DFT results

Q: What does DFT-PBEsol give for tetragonal Ru3Ti2Zr [P4/mmm, #123]?
A: The C33 is 394.0 GPa, the C44 is 79.64 GPa, the polycrystalline Poisson's ratio ν (Hill average) is 0.305, the polycrystalline longitudinal sound velocity is 6.238 km/s, the aggregate shear-wave velocity VS is 3.304 km/s and the elastic Debye temperature θD is 445.4 K.

Task: estimate the DFT-PBEsol result for rhombohedral TiSiC2 [R3m, #160].
Answer: C33 385.3 GPa, C44 18.51 GPa and polycrystalline Poisson's ratio ν (Hill average) 0.360

Q: What does DFT-PBEsol give for tetragonal ordered Hf0.8Zr0.2C [I4/m, #87]?
A: The C33 is 531.3 GPa, the C44 is 172.3 GPa, the polycrystalline Poisson's ratio ν (Hill average) is 0.195, the polycrystalline longitudinal sound velocity is 6.535 km/s, the aggregate shear-wave velocity VS is 4.021 km/s and the elastic Debye temperature θD is 571.9 K.

Q: What does DFT-PBEsol give for rhombohedral PbNa2GeCl6 [R3, #146]?
A: The C33 is 27.43 GPa, the C44 is 8.98 GPa, the ω_max(Γ) of the simulation cell is 240.3 1/cm, the polycrystalline Poisson's ratio ν (Hill average) is 0.354, the polycrystalline longitudinal sound velocity is 2.883 km/s and the aggregate shear-wave velocity VS is 1.371 km/s.

Task: estimate the DFT-PBEsol result for tetragonal NiNb2 [I4/mcm, #140].
Answer: C33 332.6 GPa, C44 67.59 GPa, polycrystalline Poisson's ratio ν (Hill average) 0.358, polycrystalline longitudinal sound velocity 5.768 km/s, aggregate shear-wave velocity VS 2.714 km/s and elastic Debye temperature θD 366.8 K

Task: estimate the DFT-PBEsol result for trigonal In2NiPt3La2 [P3m1, #156].
Answer: C33 118.2 GPa, C44 39.41 GPa, polycrystalline Poisson's ratio ν (Hill average) 0.339, polycrystalline longitudinal sound velocity 3.584 km/s, aggregate shear-wave velocity VS 1.770 km/s and elastic Debye temperature θD 214.9 K

Task: estimate the DFT-PBEsol result for rhombohedral Pd6Ba2SiAs [R-3m, #166].
Answer: C33 137.3 GPa, C44 21.96 GPa, polycrystalline Poisson's ratio ν (Hill average) 0.375, polycrystalline longitudinal sound velocity 4.101 km/s, aggregate shear-wave velocity VS 1.834 km/s and elastic Debye temperature θD 224.2 K

Task: estimate the DFT-PBEsol result for trigonal Ga2Ni2ScLa [P-3m1, #164].
Answer: C33 117.2 GPa, C44 6.62 GPa and polycrystalline Poisson's ratio ν (Hill average) 0.406

Task: estimate the DFT (LDA) result for rhombohedral SbAsP6 [R3, #146].
Answer: C33 48.64 GPa, C44 43.10 GPa, ω_max(Γ) of the simulation cell 395.5 1/cm, polycrystalline Poisson's ratio ν (Hill average) 0.321, polycrystalline longitudinal sound velocity 4.214 km/s and aggregate shear-wave velocity VS 2.166 km/s

Q: What does DFT-PBEsol give for tetragonal Zn3Rh4Sb [I4/mmm, #139]?
A: The C33 is 292.5 GPa, the C44 is 99.45 GPa, the polycrystalline Poisson's ratio ν (Hill average) is 0.312, the polycrystalline longitudinal sound velocity is 5.368 km/s, the aggregate shear-wave velocity VS is 2.804 km/s and the elastic Debye temperature θD is 388.0 K.

Task: estimate the DFT-PBEsol result for hexagonal GaSc4C2Sb [P-6m2, #187].
Answer: C33 191.1 GPa, C44 56.39 GPa, polycrystalline Poisson's ratio ν (Hill average) 0.235, polycrystalline longitudinal sound velocity 6.225 km/s, aggregate shear-wave velocity VS 3.663 km/s and elastic Debye temperature θD 468.8 K

Task: estimate the DFT-PBEsol result for CdSn3Te4 [P4/mmm].
Answer: C33 110.6 GPa, C44 13.04 GPa, polycrystalline Poisson's ratio ν (Hill average) 0.294, polycrystalline longitudinal sound velocity 3.434 km/s, aggregate shear-wave velocity VS 1.856 km/s and elastic Debye temperature θD 198.6 K

Task: estimate the DFT-PBEsol result for tetragonal Al4Ni2PtIr [I4mm, #107].
Answer: C33 220.1 GPa, C44 115.9 GPa, polycrystalline Poisson's ratio ν (Hill average) 0.357, polycrystalline longitudinal sound velocity 5.306 km/s, aggregate shear-wave velocity VS 2.505 km/s and elastic Debye temperature θD 357.5 K

Task: estimate the DFT-PBEsol result for tetragonal ZnCa4Sr3 [P4/mmm, #123].
Answer: C33 24.40 GPa, C44 12.22 GPa, polycrystalline Poisson's ratio ν (Hill average) 0.275, polycrystalline longitudinal sound velocity 3.434 km/s, aggregate shear-wave velocity VS 1.914 km/s and elastic Debye temperature θD 185.8 K

Q: What does DFT-PBEsol give for tetragonal Co2BaB2 [I4/mmm, #139]?
A: The C33 is 152.8 GPa, the C44 is 35.44 GPa, the polycrystalline Poisson's ratio ν (Hill average) is 0.261, the polycrystalline longitudinal sound velocity is 5.436 km/s, the aggregate shear-wave velocity VS is 3.092 km/s and the elastic Debye temperature θD is 419.5 K.

Q: What does DFT-PBEsol give for tetragonal ordered Ta0.8Nb0.2 [I4/m, #87]?
A: The C33 is 284.6 GPa, the C44 is 66.33 GPa, the polycrystalline Poisson's ratio ν (Hill average) is 0.357, the polycrystalline longitudinal sound velocity is 4.329 km/s, the aggregate shear-wave velocity VS is 2.038 km/s and the elastic Debye temperature θD is 262.4 K.